Within ωB97X-D3(BJ), gaseous CoCp(CO)(py) (name: carbonyl(cyclopentadienyl)(pyridine)cobalt) (remark: a ground state's spin is unsure) is found to have a minimum Co–C distance between central atom and ligand of 1.819 Å, a longest Co(center)–C(ligand) distance of 2.276 Å, a r(Co-N) of 2.182 Å, a C–Co–Cp(centroid) angle of 127 °, a C–Co–N valence angle of 103 ° and a θ(Cp-Co-N) of 129 °.